Simulation summary

[r²SCAN ΔSCF] amorphous In-Ga-Zn oxide (In:Ga:Zn = 2:1:3), Ga atom (with a share of the trapped electrons; neighbours O at 1.83, 1.89 and 1.95 Å; nearest metal In at 2.63 Å; 2.14 Å from the defect) at an O vacancy holding one H (charge -1; as H on metal; the missing O was bonded to 2 In, 1 Ga and 1 Zn; nearest metals In at 2.1 Å, Zn at 2.1 Å, Ga at 2.1 Å, In at 2.2 Å and Zn at 3.3 Å) (remark: not checked against measurements; a learned potential made the glass; metals trap two of the electrons, and in HSE06 such forms are almost never as stable as charge +1; includes a lasting rearrangement of the glass; without the cell's charged background, about 0.2 eV higher per unit of positive charge): ΔBE(Ga 2p) relative to the Ga mean in the defect-free film = -0.23 eV
[HSE06 ΔSCF on r²SCAN geometries] GaN, Ga-site Sb, charge +2, atom: Ga with 4 N at 1.92 to 2.01 Å, 3.3 Å from the defect (remark: such values missed their lab check, which had only other elements): ΔBE(Ga 2p) vs. defect-free bulk = 0.93 eV
[r²SCAN ΔSCF] amorphous In-Ga-Zn-O (In:Ga:Zn = 1:1:4), nearest metal to an H on metal at interstitial H (charge -1) (remark: not checked against measurements; a learned potential made the glass; without the cell's charged background, about 0.2 eV higher per unit of positive charge; some sites include a lasting rearrangement of the glass; most sites probably have a lower form): mean shift in Ga 2p core-electron binding energy (ΔCEBE) across 4 sites where the atom is gallium, measured from that element's average in the defect-free film = -0.12 eV, Ga 2p XPS binding-energy shift from the element's average in the defect-free film (lowest of 4 sites occupied by Ga) = -0.39 eV, ΔBE(Ga 2p) relative to the Ga mean in the defect-free film (max of 4 Ga sites) = 0.33 eV, mean shift in Zn 2p core-electron binding energy (ΔCEBE) across 10 sites where the atom is zinc, measured from that element's average in the defect-free film = 0.22 eV, Zn 2p XPS binding-energy shift from the element's average in the defect-free film (lowest of 10 sites occupied by Zn) = 0.03 eV, ΔBE(Zn 2p) relative to the Zn mean in the defect-free film (max of 10 Zn sites) = 0.48 eV
[r²SCAN ΔSCF] amorphous In-Ga-Zn-O (In:Ga:Zn = 1:3:6), Ga atom (neighbours O at 1.79, 1.89 and 1.90 Å; H at 1.62 Å; nearest metal Zn at 3.10 Å; 1.62 Å from the defect) at an O vacancy holding two H (charge 0; as two H on metals; the missing O was bonded to 1 Ga and 3 Zn; nearest metals Ga at 1.9 Å, Zn at 2.0 Å, Zn at 2.0 Å, Zn at 2.3 Å and Ga at 3.4 Å) (remark: not checked against measurements; a learned potential made the glass): ΔBE(Ga 2p) relative to the Ga mean in the defect-free film = 0.11 eV